1. Ru(101̄0) (clean surface), reaction Hf(NMe2)4 → Hf(NMe2)3* + NMe2* (Hf(NMe2)4 = tetrakis(dimethylamido)hafnium) at a full inhibitor layer of aniline (bound by aniline → C6H6N* + ½ H2; 3.3 per nm²), 0.92 nm² supercell: r2SCAN+rVV10 (remark: r2SCAN+rVV10's magnetism here may be an artefact; the inhibitors move aside, over an unknown barrier) net Bader charge of the reacting Hf atom at the TS 2.41 e, net Bader charge of the reacting N atom at the TS -1.15 e